Simulation summary

formula & space group & method & formation enthalpy [eV atom⁻¹] \\
\hline
Ni3Ga & Pm-3m & r²SCAN & -0.28 \\
Rh2Pt & C2/m & GGA-PBEsol & -0.01 \\
Sr2CuO3 & Immm & r²SCAN+rVV10 & -2.38 \\
Li2EuSiO4 & P3_121 & r²SCAN & -2.86 \\
ZnFe5O8 & Pmma & r²SCAN+U & -1.67 \\
NaTl2ScF6 & Fm-3m & r²SCAN & -3.13 \\
Li3Rh4B4 & P-1 & r²SCAN & -0.43 \\
Fe8Ru3Ir5 & Pm-3m & r²SCAN & -0.12 \\
La3Mn3Fe2O12 & P1 & r²SCAN & -2.63 \\
La2YbO4 & Fd-3m & r²SCAN & -3.39 \\
chalcopyrite CuBS2 & - & r²SCAN+rVV10 & -0.47 \\
Ta3SBr7 & Cm & r²SCAN+D3 & -1.09 \\